Computed values

gaseous Mg(SH)2 | PBE0-D3(BJ) | Mg-L bond length (L bound through S): 2.284 Å | partial charge on the central Mg from IAO population analysis: 1.47 e | Bader charge of the central Mg atom: 1.60 e